Computed values

Compound, Symmetry, Functional, V/N [Å³ per atom]
C26H22Bi2Br6S4, P-1, r2SCAN+rVV10, 14